Computed values

| Formula | Space group | Case | Method | Remark | Result |
|---|---|---|---|---|---|
| fcc Cu | - | substitutional Zn, on 1 of 27 sublattice sites | GGA-PBE | doubtful | N(E) within ~0.4 eV of E_F 0.322 states/eV per atom |
| GeSi2C2Sn | P3m1 | - | DFT-LDA | - | N(E) within ~0.4 eV of E_F 0.128 states/eV per atom |
| β-GaTe | - | substitutional Zn on the Ga site, on 1 of 16 sublattice sites | PBE+D3(BJ) | - | N(E) within ~0.4 eV of E_F 0.097 states/eV per atom |
| HfVO4 | P21/c | - | GGA-PBE | - | N(E) within ~0.4 eV of E_F 0.412 states/eV per atom; spin polarization around the Fermi energy 98.68 %; maximum atom-resolved spin moment 0.995 μB |